Crystal & Space group & Case & Method & Remark & Surface energy [J/m2] \\
\hline
Cu$_{2}$Al & I4$_{1}$/amd & (001)-oriented surface, 22.2 Å film & r2SCAN+D3(BJ)-ATM & - & 1.84 \\
CaAl$_{2}$Se$_{4}$ & I422 & (100)-oriented surface, 11.2 Å film & r2SCAN meta-GGA & - & 0.19 \\
AuGaSe$_{2}$ & Pna2$_{1}$ & (100)-oriented surface, 10.1 Å film & r2SCAN meta-GGA & doubtful: this method may have relaxed the cell to another structure than the given one & 0.29 \\
Fe$_{2}$CoAl & F$\bar{4}$3m & (110)-oriented surface, 6.0 Å film & PBEsol+SOC & - & 2.56 \\
Ti$_{5}$Mo & P$\bar{1}$ & (001)-oriented surface, 13.2 Å film & r2SCAN+SOC & - & 1.97 \\
barium yttrium tantalate & I4/m & (100)-oriented surface, 8.9 Å film & r2SCAN meta-GGA & - & 1.25 \\
Pt4CuSn & C2/m & (100) surface, 8.8 Å film & r2SCAN+SOC & - & 1.43 \\
Ni$_{6}$GaAl$_{5}$ & Cmmm & (010)-oriented surface, 18.3 Å film & DFT (PBEsol) & - & 1.79 \\
La$_{2}$Pd$_{6}$Al & P$\bar{3}$m1 & (10$\bar{1}$0)-oriented surface, 14.9 Å film & HSE12s & doubtful: it includes the strain energy of another functional's geometry & 1.25 \\
YAuCuSi$_{2}$ & I$\bar{4}$m2 & (100)-oriented surface, 10.1 Å film & PET-OMAD-S (machine-learned potential) & - & 1.44 \\
PdAuAgIn & I$\bar{4}$m2 & (100)-oriented surface, 4.2 Å film & r2SCAN meta-GGA & - & 1.01 \\
Pd$_{4}$Au$_{5}$ & I4/mmm & (110)-oriented surface, 12.0 Å film & MACE-MPA-0 (machine-learned potential) & - & 1.11 \\